First-principles data

low-density a-InGaZnO4 model with ρ = 5.24 g·cm⁻³, O atom (bonded to 2 Ga and 1 Zn; 3.87 Å from the defect) at an O vacancy holding one H (charge -1; as H on metal; the missing O was bonded to 1 Ga and 2 Zn; nearest metals Zn at 1.6 Å, Ga at 1.7 Å, Zn at 2.1 Å, Zn at 2.8 Å and Zn at 3.7 Å) by HSE06 on r2SCAN geometries (remark: such values missed their lab check; a learned potential made the glass; it may ionize in a larger cell; metals trap two of the electrons, and in HSE06 such forms are almost never as stable as charge +1) -> ¹⁷O quadrupole coupling constant (C_Q) -5.00 MHz